Calculated properties

According to SCAN+rVV10, AlGa2PAs2 [I-4m2] (remark: doubtful) has a mean electron mass of 0.10 m_e. According to DFT (r2SCAN), Zr2Co [I4/mmm] has a lowest optical phonon at the zone centre (negative if imaginary) of 143.9 cm⁻¹. According to DFT (r2SCAN), Al2PAs [Pmn21] has a volume of 22 Å³/atom. At the DFT-PBEsol level, InGa2BP3Sb [Amm2] shows a volume of 21 Å³/atom.